| Formula | Space group | Method | Remark | Pugh's ductility index (B/G) | Longitudinal speed of sound [km s⁻¹] | Shear-wave speed cs [km s⁻¹] | Average sound speed v_avg [km s⁻¹] | TD [K] | Minimal lattice thermal conductivity (k_min) [W/(m K)] |
|---|---|---|---|---|---|---|---|---|---|
| triclinic Ta-Nb-Pd compound Ta2Nb5Pd2 | P-1, triclinic | r²SCAN | metallic, and in good metals electrons carry most of the heat | 3.50 | 4.83 | 2.20 | 2.48 | 286 | 0.77 |
| triclinic Cu4O10Se3 | P-1, triclinic | r²SCAN | - | 1.95 | 3.71 | 2.05 | 2.28 | 280 | 0.74 |
| tetragonal LaCa2GeN | P4/mmm, tetragonal | r²SCAN | metallic, and in good metals electrons carry most of the heat | 1.27 | 5.71 | 3.54 | 3.90 | 408 | 0.88 |
| cubic Sc-Hf-Rh-Ir compound ScHfRhIr | F-43m, cubic | r²SCAN | metallic, and in good metals electrons carry most of the heat | 6.53 | 4.20 | 1.50 | 1.70 | 197 | 0.61 |
| cubic TaMnRuGe (tantalum manganese ruthenium germanide) | F-43m, cubic | r²SCAN | - | 2.14 | 5.82 | 3.12 | 3.49 | 433 | 1.2 |
| monoclinic Ba-Pd-Cu compound Ba3Pd2Cu2 | C2/m, monoclinic | r²SCAN | metallic, and in good metals electrons carry most of the heat | 2.15 | 2.97 | 1.59 | 1.78 | 174 | 0.37 |
| tetragonal MnPd5S (manganese palladium sulfide) | P4/mmm, tetragonal | r²SCAN | metallic, and in good metals electrons carry most of the heat | 3.14 | 4.80 | 2.27 | 2.55 | 307 | 0.85 |
| tetragonal CaFeNiP2 (calcium iron nickel phosphide) | I-4m2, tetragonal | r²SCAN | metallic, and in good metals electrons carry most of the heat | 1.10 | 5.57 | 3.57 | 3.92 | 475 | 1.2 |
| monoclinic La-Mg-Cu compound La3Mg2Cu4 | C2/m, monoclinic | r²SCAN | metallic, and in good metals electrons carry most of the heat | 3.20 | 3.50 | 1.65 | 1.85 | 195 | 0.47 |
| cubic Ca2BiO4 (calcium bismuth oxide) | Fd-3m, cubic | r²SCAN | - | 2.98 | 5.37 | 2.58 | 2.91 | 346 | 0.94 |
| rhombohedral GaSb3P6O24 | R3, rhombohedral | r²SCAN | - | 1.39 | 6.09 | 3.69 | 4.08 | 517 | 1.4 |
| Pd7InP2 | I4/mmm | r²SCAN | metallic, and in good metals electrons carry most of the heat | 3.46 | 4.84 | 2.21 | 2.49 | 298 | 0.83 |
| hexagonal ThRu3Si2 (thorium ruthenium silicide) | P6/mmm, hexagonal | r²SCAN | metallic, and in good metals electrons carry most of the heat | 2.11 | 5.82 | 3.14 | 3.50 | 410 | 1.0 |
| Ca8N4S | F-43m | r²SCAN | - | 3.40 | 5.71 | 2.63 | 2.96 | 312 | 0.77 |
| orthorhombic Y-Mg-Pt compound YMg4Pt | Pmma, orthorhombic | r²SCAN | metallic, and in good metals electrons carry most of the heat | 1.83 | 4.56 | 2.56 | 2.85 | 302 | 0.68 |
| rhombohedral Ca-Pd-Pt-Ag compound Ca4PdPt2Ag | R-3m, rhombohedral | r²SCAN | metallic, and in good metals electrons carry most of the heat | 2.30 | 3.76 | 1.97 | 2.20 | 235 | 0.55 |